FrNaH₂ (P4/nmm, #129)
functional: PBEsol
elastic stiffness coefficient c13: 3.65 GPa
elastic stiffness coefficient c33: 31.36 GPa
elastic stiffness coefficient c44: 6.48 GPa
Poisson's ratio from the Hill-averaged bulk and shear moduli: 0.289

Hf4MnFe3 (P4/mmm)
functional: r2SCAN
elastic stiffness coefficient c13: 38.42 GPa
elastic stiffness coefficient c33: 324.3 GPa
elastic stiffness coefficient c44: 74.49 GPa
maximum site-projected spin moment: 0.809 μB
Poisson's ratio from the Hill-averaged bulk and shear moduli: 0.128
isotropic aggregate V_P: 3.986 km s⁻¹

CaScSe2 (P4/mmm)
functional: PBEsol
elastic stiffness coefficient c13: 17.68 GPa
elastic stiffness coefficient c33: 168.6 GPa
elastic stiffness coefficient c44: 32.24 GPa
Poisson's ratio from the Hill-averaged bulk and shear moduli: 0.235
isotropic aggregate V_P: 5.279 km s⁻¹
polycrystalline transverse sound velocity: 3.106 km s⁻¹

LiScPb₂O₆ (R3, #146)
functional: PBEsol
elastic stiffness coefficient c13: 62.31 GPa
elastic stiffness coefficient c33: 152.3 GPa
elastic stiffness coefficient c44: 51.65 GPa
Poisson's ratio from the Hill-averaged bulk and shear moduli: 0.285

TiFe2Al5 (I4/mmm)
functional: PBEsol
remark: doubtful: it relaxed to a cell whose proportions differ from the given one's by over 8%
elastic stiffness coefficient c13: 113.2 GPa
elastic stiffness coefficient c33: 152.4 GPa
elastic stiffness coefficient c44: 101.0 GPa
maximum site-projected spin moment: 0.678 μB
Poisson's ratio from the Hill-averaged bulk and shear moduli: 0.270
isotropic aggregate V_P: 7.166 km s⁻¹

Nb₂Ru (I4/mmm, #139)
functional: PBEsol
elastic stiffness coefficient c13: 162.8 GPa
elastic stiffness coefficient c33: 347.8 GPa
elastic stiffness coefficient c44: 72.02 GPa
Poisson's ratio from the Hill-averaged bulk and shear moduli: 0.380
isotropic aggregate V_P: 5.642 km s⁻¹
polycrystalline transverse sound velocity: 2.482 km s⁻¹

HfVAu₄ (P4/mmm, #123)
functional: r2SCAN
elastic stiffness coefficient c13: 112.7 GPa
elastic stiffness coefficient c33: 266.2 GPa
elastic stiffness coefficient c44: 72.71 GPa
maximum site-projected spin moment: 2.283 μB
Poisson's ratio from the Hill-averaged bulk and shear moduli: 0.347

Mn₂Rh₃Ge (P3̄m1, #164)
functional: PBEsol
elastic stiffness coefficient c13: 134.3 GPa
elastic stiffness coefficient c33: 379.6 GPa
elastic stiffness coefficient c44: 84.39 GPa
maximum site-projected spin moment: 3.654 μB
Poisson's ratio from the Hill-averaged bulk and shear moduli: 0.308
isotropic aggregate V_P: 5.846 km s⁻¹